Within PBE, a sheet of ZrSn3S8 (-1.5% uniaxial strain in its plane, at right angles to a shortest lattice vector) is found to have a calculated Eg^dir of 1.251 eV.

CdPb₂S₆Sr (I4̄2m) was studied in PBEsol, where its cell volume per atom equals 26 Å³ per atom.

A15 Cr₃Pt (Pm-3n starting configuration) was studied in r2SCAN, where its a-axis lattice constant equals 4.630 angstrom, its crystallographic density Dx equals 11.75 g/cm3, its mean distance to the closest neighbouring atom equals 2.383 angstrom and its shortest distance between platinum and a neighbouring atom equals 2.588 angstrom. Experimentally, Cr3Pt (Pm-3n) has a = 4.706 Å (A15).

Ba₂O₆TiZr (P4/mmm) (initialized in orthorhombic Pmm2) was studied in MACE-MPA-0 (machine-learned potential), where its relative energy E_rel (reference: P4/mmm structure) equals 0.00 meV per atom.

Within HSE06@PBE, CaCdF₄ (P4/mmm) (at the lattice parameters of CaMgF₄) is found to have a calculated VBM–CBM gap of 6.6 eV.

Within PBE, corundum-type In2O3 (R-3c) (+0.5% biaxial strain in the (10-10) plane) (remark: doubtful) is found to have a hole eff. mass (directional harmonic avg.) of 1.647 m_e.

AlN₂Y (R3̄m) was studied in MACE-MPA-0 (machine-learned potential) (remark: without LO-TO splitting), where its highest optical phonon frequency at Γ equals 653 cm^-1.

Within PBE, GeNiPtSi (Pmn2₁) is found to have a N(E) within ~0.2 eV of EF of 0.306 states/eV per atom.

Within PET-MAD-S 1.6 (machine-learned potential), As₂Ni₄Zr (P4₂/mnm) ((001) biaxial strain, ε = +1%) is found to have a strain energy of 1.617 meV per atom and a mean in-plane normal stress in the tension-positive convention of 1.937 GPa.

AlGaInP₃ (P3m1) was studied in PBEsol (remark: without LO-TO splitting), where its highest optical phonon frequency at Γ equals 435 cm^-1.

Ca₂MoO₈W (I4̄) was studied in HSE06@PBE, where its calculated VBM–CBM gap equals 5.4 eV.

N₈Nb₄Ta₃Zr (P3m1) ((0001) biaxial strain, ε∥ = +1%, ε⊥ = 0) was studied in PBE, where its N(E) within ~0.4 eV of EF equals 0.249 states/eV per atom, its strain energy equals 4.966 meV per atom and its mean in-plane normal stress in the tension-positive convention equals 7.458 GPa.